Simulation summary

formula & symmetry & system & measured & functional & remark & calculated energy gap [eV] \\
\hline
Cs3TlMo2O8 & P-3m1 & - & - & HSE06 & - & 5.65 \\
beta-CdIn$_2$Se$_4$ & I$\bar{4}$ & - & band gap = 1.3 eV (β, indirect, absorption edge) & HSE06 & - & 1.87 \\
orthorhombic LiSiON & Pmn2$_1$ & - & - & HSE06 & - & 6.88 \\
YAlO3 & I4/mcm & - & - & r²SCAN & - & 4.21 \\
cubic CaPbF$_6$ & Fm$\bar{3}$m & - & - & HSE06 & - & 6.04 \\
rhombohedral MnRh$_2$Al$_4$ & R$\bar{3}$m & - & - & r²SCAN & - & 0.00 \\
cubic RbLiSi$_2$ & Fd$\bar{3}$m & - & - & HSE06 & - & 1.49 \\
orthorhombic CaLu$_2$O$_4$ & Cmcm & - & - & HSE06 & - & 4.79 \\
cubic Au$_3$TaSe$_4$ & P$\bar{4}$3m & - & - & HSE06 & - & 1.29 \\
trigonal NiMnSe$_3$ & P$\bar{3}$m1 & - & - & r2SCAN+rVV10 & - & 0.00 \\
half-Heusler ErNiSb & F-43m & - & - & HSE06 & 4f levels left out & 0.42 \\
rhombohedral Zr$_2$Cu$_3$Zn$_2$ & R$\bar{3}$m & - & - & r²SCAN & - & 0.00 \\
rhombohedral La$_6$Al$_2$As$_7$ & R$\bar{3}$ & - & - & r²SCAN & - & 0.00 \\
Fe2OCl4·4H2O & P-42m & - & - & r2SCAN+rVV10 & - & 2.36 \\
tetragonal CaRh$_2$P$_2$ & I4/mmm & - & - & r²SCAN & - & 0.00 \\
Bi2CuO2I3 & C2221 & - & - & HSE06 & - & 0.29 \\
rhombohedral Li$_3$Co$_5$O$_8$ & R$\bar{3}$m & - & - & r2SCAN+U & - & 1.64 \\
La2Ru3Si3 & P4/nmm & - & - & r²SCAN & - & 0.00 \\
tetragonal TiSiO$_4$ & I4$_1$/amd & non-spin-polarized & - & r2SCAN+rVV10 & - & 3.15 \\
AuClTe2 & Cmcm & - & - & HSE06 & - & 0.27 \\
silver cadmium fluoride AgCdF3 & R3c & - & - & r²SCAN & - & 1.63 \\
monoclinic Ni$_3$O$_3$(OH) & C2/m & - & - & r2SCAN+U & - & 0.81 \\
rhombohedral CsRb$_3$O$_2$ & R$\bar{3}$m & - & - & HSE06 & - & 1.50 \\
orthorhombic Tm$_3$Pd$_4$Zn$_4$ & Immm & - & - & PBE & 4f levels left out & 0.00 \\